Simulation summary

GaAs [F-43m], S on As's site at the antiphase boundary on (110), after sliding sideways from the ideal structure, charge +1 | HSE06 on r2SCAN geometries (VASP) (remark: not checked against measurements; the reference site may not be converged) | segregation energy (on the site nearest the fault plane, negative if bound) 0.453 eV | segregation energy (on the lowest site near the fault, negative if bound) -0.078 eV
bare TiN(100) surface, bis(ethylcyclopentadienyl)ruthenium adsorbed on a full inhibitor layer of hexanethiol (bound by HexSH → C6H13S* + ½ H2; 5.6 per nm²), surface cell area 1.78 nm² | transition-state theory on optB88-vdW//r2SCAN+rVV10 (remark: not checked against measurements; its electronic state is in doubt; with estimated vibrations) | log10 of the rate constant of molecular desorption in s⁻¹ (150 °C) 11.7 | log10 of the rate constant of molecular desorption in s⁻¹ (250 °C) 13.0
the Σ5 (790)/(11 -3 0)[001] asymmetric tilt grain boundary in bcc W | r²SCAN | radius of the largest interstitial hole, to the nearest nucleus 2.19 Å
gas-phase reaction SiMe3(tBu) → SiHMe3 + Me2C=CH2 | CCSD(T)//PBE0-D3(BJ) (remark: not checked against measurements) | reaction enthalpy at 298 K 102.8 kJ/mol
substitutional F on the S site in freestanding 2H-WS2 monolayer | r2SCAN+rVV10 (remark: a lower bound, as the guest's own compounds aren't counted; not checked against measurements) | formation energy when neutral (W-rich, with F from F2 gas) -1.52 eV | formation energy when neutral (S-rich, with F from F2 gas) -0.24 eV
amorphous In-Ga-Zn oxide (In:Ga:Zn = 10:1:1), In atom (with a share of the trapped electrons; neighbours O at 2.08, 2.11 and 2.17 Å; nearest metal In at 2.69 Å; 2.64 Å from the defect) at an O vacancy holding one H (charge -1; as H on metal; the missing O was bonded to 3 In; nearest metals In at 2.1 Å, In at 2.2 Å, In at 2.3 Å, In at 2.6 Å and In at 3.6 Å) | r²SCAN (remark: a learned potential made the glass; it may ionize in a larger cell; metals trap two of the electrons, and in HSE06 such forms are almost never as stable as charge +1) | gain of s electrons in the atom's sphere (relative to the same atom without the defect) 0.14
monoclinic HfO2 [P21/c], interstitial Mo, net spin 1 μB at charge +1 and 0 μB at charge 0 | HISS (remark: the spin is unsure; such values missed their lab check) | relaxation energy (charge +1, from the geometry of charge 0) 0.88 eV | Huang Rhys factor (charge +1, from the geometry of charge 0) 24 | effective phonon energy (charge +1, along the +1/0 configuration coordinate) 28 meV | relaxation energy (charge 0, from the geometry of charge +1) 0.83 eV | Huang Rhys factor (charge 0, from the geometry of charge +1) 23 | effective phonon energy (charge 0, along the +1/0 configuration coordinate) 28 meV
germanium-I, substitutional Ru impurity (Ru_{Ge}) | DD-RSH-CAM (remark: an unsure finite-size correction; spin-orbit coupling matters here, and is left out; less sure for a partly filled d or f shell; this method missed its lab check) | transition level above valence band (0/-1) 0.53 eV | transition level below conduction band (0/-1) 0.18 eV
amorphous oxide with a metal composition of In:Ga:Zn = 2:1:1, O atom (neighbours Ga at 1.82 Å (which has 4 O), In at 2.13 Å (6 O), In at 2.31 Å (5 O); 2.36 Å from the defect) at an O vacancy (charge 0; the missing O was bonded to 2 Ga and 1 Zn; nearest metals Ga at 1.4 Å, Ga at 1.5 Å, Zn at 2.1 Å, Ga at 2.8 Å and Ga at 3.7 Å) | r²SCAN (remark: not checked against measurements; a learned potential made the glass; with the core hole its sign may differ) | initial-state O 1s binding-energy shift (relative to its element's mean in the defect-free film) 0.18 eV | initial-state O 1s binding-energy shift (relative to the same atom without the defect) 0.50 eV
free pair of neutral copper atoms, lowest state found, referenced to the free atoms | scalar-relativistic r2SCAN (remark: not checked against measurements) | interaction energy (2 Å apart) -2.021 eV
Bi5ZnK6 [Pmmn], at the r2SCAN equilibrium geometry, lattice constants ordered a < c < b | r²SCAN (remark: without dispersion, so weakly bound layers or chains may lie too far apart; its Fermi surface is small, so slight doping could change this greatly) | ballistic conductance per area (across the (001) plane) 0.00454 ×10¹⁵ S/m² | ballistic conductance per area (across the (100) plane) 0.0948 ×10¹⁵ S/m² | ballistic conductance per area (across the (010) plane) 0.00733 ×10¹⁵ S/m² | ballistic conductance per area (across the (110) plane) 0.0892 ×10¹⁵ S/m² | ballistic conductance per area (across the (101) plane) 0.0855 ×10¹⁵ S/m² | ballistic conductance per area (across the (011) plane) 0.00626 ×10¹⁵ S/m²
the gas-phase dissociation SnH2Et2 → SnHEt2 + H | CCSD(T)//ωB97X-D3(BJ) (remark: not checked against measurements) | bond dissociation energy at 0 K 3.23 eV
the product complex of the gas-phase ligand exchange Rh(acac)(cod) + Al(CH3)3 → Rh(CH3)(cod) + Al(acac)(CH3)2, singlet; acac: acetylacetonate, cod: 1,5-cyclooctadiene | PBE0-D3(BJ)//ωB97X-D3(BJ) (remark: not checked against measurements) | enthalpy at 298 K relative to the separated reactants -157.3 kJ/mol
amorphous oxide with a metal composition of In:Ga:Zn = 4:1:1, O atom (neighbours Zn at 1.94 Å (which has 4 O), Zn at 1.95 Å (4 O), In at 2.02 Å (3 O); 2.99 Å from the defect) at an O vacancy holding one H (charge -1; as H on metal; the missing O was bonded to 3 In and 1 Ga; nearest metals In at 2.2 Å, In at 2.2 Å, Ga at 2.6 Å, In at 2.9 Å and In at 3.0 Å) | r2SCAN ΔSCF (remark: not checked against measurements; a learned potential made the glass; metals trap two of the electrons, and in HSE06 such forms are almost never as stable as charge +1; includes a lasting rearrangement of the glass; without the cell's charged background, about 0.2 eV higher per unit of positive charge) | core-level O 1s binding-energy shift (relative to its element's mean in the defect-free film) -0.50 eV
p(2×2)-O/Ir(111) (0.25 ML, fcc hollow), Cl atom (in Cl2P; bonded to P, and to Ir of the surface) of reacted PCl3 (split into Cl2P (on Ir and O) and Cl (on Ir)), at a coverage of 0.98/nm² | r2SCAN on r2SCAN+rVV10 geometries (remark: other products may be lower) | Bader charge of Cl (ground state) -0.40 e | Bader charge of Cl (with the core hole, counting its charge) 0.05 e | adsorbate's gain of Bader electrons with the core hole (which overstates the charge transfer) 0.69
gaseous [AlBr3]2, name: aluminium tribromide dimer | ωB97X-D3(BJ) | Al-Al distance 3.246 Å | shortest Al-Br distance 2.228 Å
an isolated pair of neutral Si and Tl atoms, lowest electronic state found, relative to the separate atoms | scalar-relativistic PBE0 (remark: not checked against measurements; lacks spin-orbit coupling, which matters here) | interaction energy (1 Å apart) 136.2 eV | interaction energy (1.1 Å apart) 86.94 eV | interaction energy (1.2 Å apart) 56.43 eV | interaction energy (1.3 Å apart) 36.99 eV | interaction energy (1.4 Å apart) 24.26 eV | interaction energy (1.5 Å apart) 15.74 eV
CO adlayer on Al-terminated Al3Ti(110), supercell area of 1.4 nm² | rev-vdW-DF2 (remark: the surface itself rearranges) | work function (6.4 per nm²) 4.67 eV | mean Bader charge per adsorbate (6.4 per nm²) -1.29 e | work function (8.6 per nm²) 5.00 eV | mean Bader charge per adsorbate (8.6 per nm²) -1.43 e
the gas-phase dissociation Al(allyl)Me2⁻ → AlMe2⁻ + allyl | ωB97M-V//ωB97X-D3(BJ) (remark: not checked against measurements; the ion is at best metastable) | dissociation energy at 0 K 2.04 eV
clean Pt(111), C atom (in C8H10O2Ru; bonded to O and Ru, and to Pt of the surface; one of 2 alike) of the adsorbed product of the step Ru(dmbd)(CO)3 → Ru(dmbd)(CO)2* + CO* (dmbd = 2,3-dimethylbutadiene), at a coverage of 0.94/nm² | RPBE ΔSCF on r2SCAN+rVV10 geometries (remark: not checked against measurements; the program warned about the relaxation's electronic state; the product may have lower forms) | core-level C 1s binding-energy shift (relative to C bonded to O and Ru in gaseous Ru(dmbd)(CO)3, after adding the adsorbate-free surface's work function) -1.45 eV
SiMe3Cl adsorbed on β-Si3N4(0001) with 6.0 NH2 and 6.0 NH per nm², coverage 0.67 × 10¹⁴ cm⁻², molecular state | HSE06-D3//r2SCAN+rVV10 (remark: not checked against measurements) | adsorption energy (negative if bound) -0.52 eV
cobalt disilicide (CoSi2) [Fm-3m], freestanding 1.84-nm-thick (111)-oriented thin film, 18 atomic layers thick, terminated on each side by Si 0.77 Å above the next Co plane before relaxation, ordered top-side H adsorption at 8.2×10¹⁴ atoms/cm², [10-1] transport at 300 K | PBEsol on rescaled r2SCAN geometries (remark: not checked against measurements) | ballistic conductance per width 16.2 G₀/nm | ballistic conductance per cross-sectional area 0.680 ×10¹⁵ S/m² | ratio to the bulk's ballistic conductance per area 0.846 | ratio to the bulk's conductivity (at the same constant relaxation time) 0.659 | ratio to the clean film's ballistic conductance (along the same crystal direction) 0.838
Lu-doped rocksalt GaN with 8.33% of the cation sites substituted, zero stress, one Ga44Lu4N48 special quasirandom structure (SQS) | HSE06 on r2SCAN+rVV10 geometries (remark: not checked against measurements) | highest filled level relative to the wurtzite phase's (aligned at the anions) 0.39 eV | lowest empty level relative to the wurtzite phase's (aligned at the anions) -1.02 eV
InGaZnO4 (amorphous, low density, 5.53 g/cm³), In atom (neighbours O at 2.07, 2.14, 2.17 and 2.30 Å; H at 1.82 Å; nearest metal Ga at 2.96 Å; 1.82 Å from the defect) at an O vacancy holding one H (charge +1; as H on metal; the missing O was bonded to 2 In and 1 Ga; nearest metals In at 2.1 Å, In at 2.2 Å, Ga at 2.9 Å, Zn at 3.8 Å and Zn at 4.1 Å) | LAK on r2SCAN geometries (remark: such values missed their lab check, which had only other elements; a learned potential made the glass) | quadrupole coupling C_Q of ¹¹⁵In 284 MHz | field-gradient asymmetry η 0.09
a-In-Ga-Zn-O (In:Ga:Zn = 2:3:1) containing an H_i defect, H bound to In/Ga at 1.82/1.85 Å, q = -1, no O closer to H than the one at 2.43 Å | r²SCAN (remark: a learned potential made the glass; this method's wavenumbers just missed their lab check) | highest harmonic wavenumber of H 1567 cm-1 | Bader charge of H -0.47 e
CH2C(CH2)N adsorbed on Si-terminated TaSi2(10-12) | rev-vdW-DF2 | shortest bond from adsorbate C to surface Si 1.94 Å | shortest bond from adsorbate N to surface Si 1.84 Å | shortest bond from adsorbate N to surface Ta 2.32 Å | longest C-H bond length within the adsorbate 1.10 Å | longest C-C bond length within the adsorbate 1.50 Å | C-N bond length within the adsorbate 1.45 Å
cluster of 4 Mo atoms on the bare (010) surface of α-MoO3, unreacted with the surface | rev-vdW-DF2 (remark: the same calculation in r2SCAN+rVV10 missed its lab check; an atom lies within the surface; a larger cell may hold a lower, longer shape; the flat form isn't level) | energy of the heaped or upright form less the flat-lying form -0.92 eV
isolated Al atom on bare Si(100) with tilted surface dimers in p(2×2) order | r2SCAN+rVV10 (remark: this method missed its lab check on barriers; may depend on the cell and k-mesh) | hopping diffusion barrier in the easiest direction 0.299 eV
elemental ruthenium (Ru) [P63/mmc], Ru interstitial at a basal ⟨a⟩ edge dislocation, Burgers vector b = 1/3⟨11-20⟩, dislocation line ∥ ⟨1-100⟩, glide plane (0001), defect spacing along the line 9.3 Å | PBEsol (remark: the same calculation in r2SCAN missed its lab check in other metals; may not be converged with the cell's size) | binding energy to the dislocation (positive if they attract) 8.13 eV
Mo(N(CH3)2)(NH3)(ad) → Mo(NH3)(ad) + N(CH3)2(ad) (β-Mo2N(001) slab, Mo/N termination) | harmonic transition-state theory on optB88-vdW//rev-vdW-DF2 (remark: the same calculation in rev-vdW-DF2 missed its lab check on barriers) | log10 of the forward rate constant in s⁻¹ (200 °C) 5.2 | log10 of the forward rate constant in s⁻¹ (300 °C) 6.8 | log10 of the forward rate constant in s⁻¹ (400 °C) 7.9 | log10 of the backward rate constant in s⁻¹ (300 °C, per site at unit coverages) 10.1
Al2NiY [Cmcm], at the r2SCAN equilibrium geometry, lattice constants ordered a < c < b | LAK | ballistic conductance per area (across the (111) plane) 0.482 ×10¹⁵ S/m²
a bilayer of α-In2Se3-type In2S3 (fourfold side down) in AbBcA CaAbC stacking, sites lettered from the bottom, anions in capitals | LDA (remark: not checked against measurements; rough, as the gap is nearly or fully closed; a layer's own planes slip at some shifts, so it may keep its form only by symmetry) | energy relative to AbBcA BcCaB stacking 2.53 meV per unit cell | interlayer spacing between the facing atomic planes 2.845 Å | electrostatic potential step (vacuum above minus below) -2728.2 mV | interlayer shear mode of rigid layers 15.0 cm-1 | interlayer breathing mode of rigid layers 27.9 cm-1